PBEsol gives YNiAl3 (Pnma, #62) (+1.5% axial strain in the [010] direction) a DOS within ~0.4 eV of EF of 0.450 states/eV per atom, a strain energy per atom of 1.923 meV atom⁻¹ and an applied uniaxial stress (σ > 0 for tension) of 2.390 GPa. r²SCAN+D3(BJ) gives TaSeS (R3m, #160) (R3m atomic arrangement with 15% mixed pairs) a DOS within ~0.4 eV of EF of 0.619 states/eV per atom. LDA predicts that Sr4Ti4O11 (Amm2, #38) has a DOS within ~0.4 eV of EF of 0.337 states/eV per atom and a largest on-site spin moment of 0.000 Bohr magnetons. r2SCAN predicts that VNiSi (Pnma, #62) (-1.2% axial strain in the [001] direction) has a DOS within ~0.4 eV of EF of 0.726 states/eV per atom, a strain energy per atom of 1.341 meV atom⁻¹ and an applied uniaxial stress (σ > 0 for tension) of -2.991 GPa.